Calculated properties

When AlSb (Pa3̄) is calculated with PET-OMat-S (machine-learned potential), the bulk modulus K is 45 GPa. Measurements on AlSb (zincblende, F-43m) find a bulk modulus of 58.2 GPa.

We ran PBEsol on Ru₂Co₂Ag (I4mm) and found that its bulk modulus K is 228 GPa.

We ran PET-OMat-S (machine-learned potential) on TiMo₄In (F4̄3m) and found that its bulk modulus K is 177 GPa.

When TiZr₂Cu (P4mm) is calculated with PET-MAD-S 1.6 (machine-learned potential), the bulk modulus K is 96 GPa.

We ran BLYP on ordered Hg₀.₂₅Zn₀.₇₅Se (P4̄m2) and found that its bulk modulus K is 55 GPa.

We ran PET-OMAD-S (machine-learned potential) on LiZrCu₄ (F4̄3m) and found that its bulk modulus K is 115 GPa.

When CaAuZn₃ (I4mm) is calculated with r2SCAN, the bulk modulus K is 70 GPa.

When ordered Hg₀.₇₅Cd₀.₂₅S (Amm2) is calculated with Stillinger-Weber (force field), the bulk modulus K is 67 GPa.

When BeCd₂SSe₂ (Imm2) is calculated with r2SCAN, the bulk modulus K is 63 GPa.

When NbRu₂Li (Fm3̄m) is calculated with PBEsol, the bulk modulus K is 200 GPa.

When FePt4Zn (P4/mmm) is calculated with PBEsol, the bulk modulus K is 240 GPa.

We ran PET-OMat-S (machine-learned potential) on MoPt₄Ni₃ (I4/mmm) and found that its bulk modulus K is 226 GPa.

When Pd₂Pb (P6₃/mmc) is calculated with PET-OMat-S (machine-learned potential), the bulk modulus K is 112 GPa.

We ran HSE06 on Fr₂PdH₄ (I4/mmm) and found that its bulk modulus K is 11 GPa.

When AsCu₃ (Pm3̄m) is calculated with WC, the bulk modulus K is 146 GPa.

We ran PBEsol on RbCuF6 (R-3) and found that its bulk modulus K is 17 GPa.